{"compound": "hydroxylated hexagonal La2O3(0001), with 10.0 OH per nm²", "system": "surface O atom (bonded to 5 La; 3.3 Å below the adsorbate-free surface's top heavy atom; one of 2 alike) beside reacted H2S (split into SH (on La) and H (on O)), coverage 0.83 per nm²", "method": "r2SCAN ΔSCF on r2SCAN+rVV10 geometries", "remark": "its lab check passed, but had no case like this; one of several forms of this termination; the surface is metastable, as it has a lower form; other products may be lower; a little less sure, as it converged slowly", "EB(O 1s) (adsorbate-free surface E_vac = 0, calibrated to one experimental line) [eV]": 531.87}